Crystal; Space group; Method; Remark; Result
SnAl3Ca2; No. 8; DFT-r2SCAN; -; "second-largest principal plasma energy ħω_p as a fraction of the largest 0.97; total solar absorptance of a smooth, flat surface 42 %; luminous transmittance in daylight (200 nm film) 0.00 %; localized surface plasmon resonance quality factor −ε_1/ε_2 at 555 nm 0.00; 555 nm reflectivity 54 %; polarization contrast in reflectance at 555 nm 9 points"
V2AlB6; P6/mmm; DFT-r2SCAN; -; "second-largest principal plasma energy ħω_p as a fraction of the largest 1; total solar absorptance of a smooth, flat surface 44 %; luminous transmittance in daylight (10 nm film) 22 %; localized surface plasmon resonance quality factor −ε_1/ε_2 at 800 nm 0.00; 800 nm reflectivity 56 %; polarization contrast in reflectance at 800 nm 5 points"
Sc3CoSi2; Pnma; DFT-r2SCAN; -; "second-largest principal plasma energy ħω_p as a fraction of the largest 0.76; total solar absorptance of a smooth, flat surface 47 %; luminous transmittance in daylight (200 nm film) 0.00 %; localized surface plasmon resonance quality factor −ε_1/ε_2 at 555 nm 0.00; 555 nm reflectivity 50 %; polarization contrast in reflectance at 555 nm 2 points"
MgSn2Sb2; Cmc21; r2SCAN+rVV10; -; "second-largest principal plasma energy ħω_p as a fraction of the largest 0.99; total solar absorptance of a smooth, flat surface 33 %; luminous transmittance in daylight (10 nm film) 11 %; localized surface plasmon resonance quality factor −ε_1/ε_2 at 633 nm 0.08; 633 nm reflectivity 65 %; polarization contrast in reflectance at 633 nm 12 points"
Bi3BaO6; No. 148; r2SCAN+rVV10; only rough, in a semimetal; second-largest principal plasma energy ħω_p as a fraction of the largest 0.22
Rh6PrP4; No. 174; DFT-r2SCAN; -; "second-largest principal plasma energy ħω_p as a fraction of the largest 0.61; total solar absorptance of a smooth, flat surface 49 %; luminous transmittance in daylight (10 nm film) 19 %; localized surface plasmon resonance quality factor −ε_1/ε_2 at 633 nm 0.00; 633 nm reflectivity 49 %; polarization contrast in reflectance at 633 nm 4 points"
SnCoU; No. 189; DFT-r2SCAN; -; "second-largest principal plasma energy ħω_p as a fraction of the largest 0.67; total solar absorptance of a smooth, flat surface 46 %; luminous transmittance in daylight (200 nm film) 0.00 %; localized surface plasmon resonance quality factor −ε_1/ε_2 at 555 nm 0.00; 555 nm reflectivity 56 %; polarization contrast in reflectance at 555 nm 6 points"
RuCaGe; No. 129; DFT-r2SCAN; -; "second-largest principal plasma energy ħω_p as a fraction of the largest 1; total solar absorptance of a smooth, flat surface 52 %; luminous transmittance in daylight (200 nm film) 0.00 %; localized surface plasmon resonance quality factor −ε_1/ε_2 at 555 nm 0.00; 555 nm reflectivity 45 %; polarization contrast in reflectance at 555 nm 14 points"
Ni2ZnSi2; P-3m1; DFT-r2SCAN; -; "second-largest principal plasma energy ħω_p as a fraction of the largest 0.97; total solar absorptance of a smooth, flat surface 48 %; luminous transmittance in daylight (10 nm film) 24 %; localized surface plasmon resonance quality factor −ε_1/ε_2 at 633 nm 0.00; 633 nm reflectivity 46 %; polarization contrast in reflectance at 633 nm 2 points"
TiTa5C5; C2/m; DFT-r2SCAN; -; "second-largest principal plasma energy ħω_p as a fraction of the largest 0.97; total solar absorptance of a smooth, flat surface 45 %; luminous transmittance in daylight (10 nm film) 25 %; localized surface plasmon resonance quality factor −ε_1/ε_2 at 633 nm 0.00; 633 nm reflectivity 50 %; polarization contrast in reflectance at 633 nm 7 points"
Bi2CuZr6; No. 189; DFT-r2SCAN; -; "second-largest principal plasma energy ħω_p as a fraction of the largest 0.41; total solar absorptance of a smooth, flat surface 48 %; luminous transmittance in daylight (200 nm film) 0.00 %; localized surface plasmon resonance quality factor −ε_1/ε_2 at 555 nm 0.00; 555 nm reflectivity 51 %; polarization contrast in reflectance at 555 nm 2 points"
BiNb5; No. 131; DFT-r2SCAN; -; "second-largest principal plasma energy ħω_p as a fraction of the largest 0.79; total solar absorptance of a smooth, flat surface 37 %; luminous transmittance in daylight (10 nm film) 17 %; localized surface plasmon resonance quality factor −ε_1/ε_2 at 633 nm 0.12; 633 nm reflectivity 62 %; polarization contrast in reflectance at 633 nm 2 points"
RhMn2Ti3; No. 123; DFT-r2SCAN; -; "second-largest principal plasma energy ħω_p as a fraction of the largest 1; total solar absorptance of a smooth, flat surface 42 %; luminous transmittance in daylight (200 nm film) 0.00 %; localized surface plasmon resonance quality factor −ε_1/ε_2 at 555 nm 0.00; 555 nm reflectivity 54 %; polarization contrast in reflectance at 555 nm 4 points"
In9Au4Nd11; No. 65; DFT-r2SCAN; -; "second-largest principal plasma energy ħω_p as a fraction of the largest 0.53; total solar absorptance of a smooth, flat surface 43 %; luminous transmittance in daylight (10 nm film) 20 %; localized surface plasmon resonance quality factor −ε_1/ε_2 at 633 nm 0.00; 633 nm reflectivity 54 %; polarization contrast in reflectance at 633 nm 3 points"
Zn2Hf4O; No. 12; DFT-r2SCAN; -; "second-largest principal plasma energy ħω_p as a fraction of the largest 0.58; total solar absorptance of a smooth, flat surface 47 %; luminous transmittance in daylight (200 nm film) 0.00 %; localized surface plasmon resonance quality factor −ε_1/ε_2 at 555 nm 0.00; 555 nm reflectivity 46 %; polarization contrast in reflectance at 555 nm 4 points"
MoWNb; No. 42; DFT-r2SCAN; -; "second-largest principal plasma energy ħω_p as a fraction of the largest 0.98; total solar absorptance of a smooth, flat surface 33 %; luminous transmittance in daylight (200 nm film) 0.00 %; localized surface plasmon resonance quality factor −ε_1/ε_2 at 555 nm 0.02; 555 nm reflectivity 57 %; polarization contrast in reflectance at 555 nm 2 points"
Zn3Hf3C; No. 227; DFT-r2SCAN; -; "second-largest principal plasma energy ħω_p as a fraction of the largest 1; total solar absorptance of a smooth, flat surface 46 %; luminous transmittance in daylight (10 nm film) 26 %; localized surface plasmon resonance quality factor −ε_1/ε_2 at 633 nm 0.02; 633 nm reflectivity 54 %; polarization contrast in reflectance at 633 nm 0 points"
W2Ta5; No. 166; DFT-r2SCAN; -; "second-largest principal plasma energy ħω_p as a fraction of the largest 1; total solar absorptance of a smooth, flat surface 35 %; luminous transmittance in daylight (200 nm film) 0.00 %; localized surface plasmon resonance quality factor −ε_1/ε_2 at 555 nm 0.00; 555 nm reflectivity 49 %; polarization contrast in reflectance at 555 nm 4 points"
Sc4S3; No. 65; DFT-r2SCAN; -; "second-largest principal plasma energy ħω_p as a fraction of the largest 0.85; total solar absorptance of a smooth, flat surface 41 %; luminous transmittance in daylight (200 nm film) 0.00 %; localized surface plasmon resonance quality factor −ε_1/ε_2 at 555 nm 0.65; 555 nm reflectivity 58 %; polarization contrast in reflectance at 555 nm 5 points"
Bi2La4O; No. 139; r2SCAN+rVV10; -; "second-largest principal plasma energy ħω_p as a fraction of the largest 1; total solar absorptance of a smooth, flat surface 57 %; luminous transmittance in daylight (10 nm film) 43 %; localized surface plasmon resonance quality factor −ε_1/ε_2 at 633 nm 0.00; 633 nm reflectivity 36 %; polarization contrast in reflectance at 633 nm 1 points"
Sc3Co2Ga9; Immm; DFT-r2SCAN; -; "second-largest principal plasma energy ħω_p as a fraction of the largest 0.68; total solar absorptance of a smooth, flat surface 44 %; luminous transmittance in daylight (10 nm film) 18 %; localized surface plasmon resonance quality factor −ε_1/ε_2 at 800 nm 0.00; 800 nm reflectivity 56 %; polarization contrast in reflectance at 800 nm 4 points"
Zr32C31; No. 221; DFT-r2SCAN; -; "second-largest principal plasma energy ħω_p as a fraction of the largest 1; total solar absorptance of a smooth, flat surface 52 %; luminous transmittance in daylight (10 nm film) 31 %; localized surface plasmon resonance quality factor −ε_1/ε_2 at 633 nm 0.00; 633 nm reflectivity 46 %; polarization contrast in reflectance at 633 nm 0 points"
MgTa3Fe8; P3m1; DFT-r2SCAN; -; "second-largest principal plasma energy ħω_p as a fraction of the largest 1; total solar absorptance of a smooth, flat surface 40 %; luminous transmittance in daylight (10 nm film) 16.5 %; localized surface plasmon resonance quality factor −ε_1/ε_2 at 555 nm 0.00; 555 nm reflectivity 57 %; polarization contrast in reflectance at 555 nm 1 points"
LaTe2; Pma2; DFT-r2SCAN; only rough, in a semimetal; second-largest principal plasma energy ħω_p as a fraction of the largest 0.70